DFT results

Task: estimate the r2SCAN+rVV10 result for As1 Cd1 Pt5 (No. 123).
Answer: width of the hyperbolic range of photon energy 0.00 eV, chroma C* 4, lightness L* 85, redness a* -1, yellowness b* 3 and least plasma energy over polarisations 4.47 eV

Task: estimate the r2SCAN result for CaRhIn2 (Cmcm).
Answer: width of the hyperbolic range of photon energy 0.00 eV, chroma C* 5, lightness L* 76, redness a* 3, yellowness b* 4 and least plasma energy over polarisations 3.40 eV

Task: estimate the r2SCAN+rVV10 result for Ba1 Hf2 Se4 (No. 12).
Answer: width of the hyperbolic range of photon energy 0.75 eV, chroma C* 8, lightness L* 53, redness a* -3, yellowness b* -7 and least plasma energy over polarisations 1.66 eV

Task: estimate the r2SCAN result for Lu2Ni3B6 (Cmmm).
Answer: width of the hyperbolic range of photon energy 0.00 eV, chroma C* 6, lightness L* 78, redness a* 4, yellowness b* 5 and least plasma energy over polarisations 2.79 eV

Task: estimate the r2SCAN+rVV10 result for SrTlIn2 (P4/mmm).
Answer: width of the hyperbolic range of photon energy 0.00 eV, chroma C* 2, lightness L* 92, redness a* -1, yellowness b* 2 and least plasma energy over polarisations 7.29 eV

Task: estimate the r2SCAN result for MgPd4Al3 (Im-3m).
Answer: width of the hyperbolic range of photon energy 0.00 eV, chroma C* 46, lightness L* 82, redness a* 8, yellowness b* 45 and least plasma energy over polarisations 7.69 eV

Task: estimate the r2SCAN result for Nb3Pd8In7 (P4/mmm).
Answer: width of the hyperbolic range of photon energy 0.00 eV, chroma C* 4, lightness L* 76, redness a* 3, yellowness b* 2 and least plasma energy over polarisations 3.24 eV

Q: What does r2SCAN give for ZrRhP (Pnma)?
A: The width of the hyperbolic range of photon energy is 0.00 eV, the chroma C* is 3, the lightness L* is 77, the redness a* is 3, the yellowness b* is 2 and the share of sunlight that a flat surface absorbs is 47 %.